Simulation summary

## additional O atom in a-Ta$_{4}$N, mean over cells, most stable site half filled in equilibrium with ideal triplet O2 gas
r2SCAN meta-GGA results
remark: not checked against measurements; a most stable site has a host atom moved to another place, and a lower one may have been missed; a learned potential made the glass
decimal logarithm of the gas-phase pressure in bar at 25 °C: -137.3
decimal logarithm of the gas-phase pressure in bar at 100 °C: -107.8
decimal logarithm of the gas-phase pressure in bar at 400 °C: -55.6

## additional N atom in a-MoN, averaged over cells, 50% occupancy of the most stable site in equilibrium with ideal N$_{2}$ gas
r2SCAN meta-GGA results
remark: not checked against measurements; a most stable site has a host atom moved to another place, and a lower one may have been missed; a learned potential made the glass
decimal logarithm of the gas-phase pressure in bar at 25 °C: -15.5
decimal logarithm of the gas-phase pressure in bar at 100 °C: -10.5
decimal logarithm of the gas-phase pressure in bar at 400 °C: -1.9

## additional N atom in a-WN, averaged over cells, 50% occupancy of the most stable site in equilibrium with ideal N$_{2}$ gas
RPBE on rescaled r²SCAN geometries results
remark: not checked against measurements; a cell of the glass isn't fully settled; a learned potential made the glass
decimal logarithm of the gas-phase pressure in bar at 25 °C: 6.6
decimal logarithm of the gas-phase pressure in bar at 100 °C: 7.1
decimal logarithm of the gas-phase pressure in bar at 400 °C: 8.0